compound & case & theory & remark & result \\
\hline
Al(Me-amd)I adsorbed on Al/Co-terminated CoAl(110) & Me-amd: N,N'-dimethylacetamidinate & optB88-vdW//rev-vdW-DF2 & the same calculation in rev-vdW-DF2 missed its lab check; a bond is so stretched that an adsorbate may be little more than its pieces & formation energy (against Al(s), CH4(g), NH3(g), HI(g) and H2(g)) -0.66 eV \\
Rh(EtCp) adsorbed on Rh(111) precovered with 3.0 I per nm² & lateral cell area: 1.01 nm² & optB88-vdW//rev-vdW-DF2 & the same calculation in rev-vdW-DF2 missed its lab check on clean surfaces & formation energy (against Rh(s), CH4(g) and H2(g)) 5.95 eV; change in adsorption energy from the clean surface (positive if weaker) 0.07 eV \\
C2 adsorbed on Ru(0001) already carrying 3.9 O adatoms per square nanometre & lateral cell area: 1.02 nm² & optB88-vdW//rev-vdW-DF2 & the same calculation in rev-vdW-DF2 missed its lab check on clean surfaces & formation energy (against CH4(g) and H2(g)) 3.71 eV; change in adsorption energy from the clean surface (positive if weaker) 0.67 eV \\
Cl on O's site in amorphous Ga-Zn oxide (Ga:Zn = 1:2) & at an O site originally bonded to Ga at 1.89 Å, Zn at 1.96 Å, Zn at 2.01 Å, Zn at 2.02 Å, Fermi level at the conduction band minimum, against ½Cl2 and ½O2 & HSE06 (relaxed in HSE06) & a learned potential made the glass; not checked against measurements; one site in one model & formation energy (charge +1) 1.75 eV \\